Computed values

| Compound | Space group | Theory | Calculated band gap E_g [eV] |
|---|---|---|---|
| CrIn36Mg3N40 | #6 | r2SCAN meta-GGA | 0.32 |